Computed values

DFT-r2SCAN run on hexagonal ScRh2In (10-13) (space group No. 194) finished: work function = 4.2 eV
DFT-PBEsol run on tetragonal LiZrSe2 (100) (space group No. 141) finished: work function = 3.7 eV
DFT-r2SCAN run on Rh2Ge (space group Fm-3m), (110) surface finished: work function = 4.8 eV
DFT-r2SCAN run on hexagonal CaPd5 (11-21) (space group No. 191) finished: work function = 4.5 eV